Calculated properties

We ran HSE06 ΔSCF on r2SCAN geometries on an O atom (neighbours Ga at 1.88 Å (which has 4 O), Ga at 1.91 Å (4 O), In at 2.18 Å (5 O), In at 2.26 Å (5 O)) in a-In-Ga-O (cation ratio In:Ga = 1:1) (pristine, quenched model 8) (remark: not checked against measurements; a learned potential made the glass) and found that its O 1s core-level binding energy shift relative to the O average in the defect-free film is 0.97 eV.
We ran r2SCAN ΔSCF on a pair made of Ga-site Hf and Ga-site Be in β-gallia (C2/m, No. 12) (charge 0, on the Ga site with 6 O at 1.94 to 2.08 Å and the Ga site with 4 O at 1.84 to 1.87 Å, atom: O with 1 Be at 1.73 Å, 1 Ga at 1.97 Å and 1 Hf at 1.97 Å, 1.7 Å from the defect) (remark: such values missed their lab check) and found that its ΔEB(O 1s) relative to the same site in the perfect lattice is -0.27 eV, its O 1s binding energy minus its site-averaged value in the defect-free lattice is -0.49 eV, its O 1s initial-state CLS vs. the equivalent site in defect-free bulk is -0.29 eV and its final-state contribution to the O 1s core-level shift relative to the same site in the perfect crystal is 0.02 eV.
We ran HSE06 ΔSCF on r2SCAN geometries on an O atom (neighbours Zn at 1.92 Å (which has 4 O), Zn at 1.98 Å (4 O), In at 2.12 Å (5 O), In at 2.53 Å (5 O); 2.38 Å from the defect) at an O vacancy with one H 4.1 Å away (charge -1; as H on metal; the missing O was bonded to 2 In and 2 Zn; the metals nearest to the vacant site are Zn at 1.6 Å, In at 1.8 Å, In at 2.5 Å, In at 3.1 Å and Zn at 3.3 Å) in a-In-Zn-O (cation ratio In:Zn = 1:1) (remark: not checked against measurements; a learned potential made the glass; metals trap two of the electrons, and in HSE06 such forms are almost never as stable as charge +1; without the cell's charged background, about 0.2 eV higher per unit of positive charge) and found that its O 1s core-level binding energy shift relative to the O average in the defect-free film is -0.55 eV.
We ran r2SCAN ΔSCF on HSE06 geometries on an O atom (bonded to 4 Zr at 2.18 to 2.44 Å; 4.6 Å from the defect's centre; 5.4 Å into the amorphous ZrO2 from the other interface) at an O vacancy (charge +1; spin moment 1 μB; 5.6 Å into the amorphous ZrO2 from the interface) in a stack of amorphous ZrO2 on amorphous Al2O3 (remark: atoms' shifts narrowly missed their lab check; one small model of the interface; the mean of any spin-split line; includes a wider rearrangement of the stack) and found that its defect-induced shift in the O 1s binding energy of the same atom is 0.09 eV.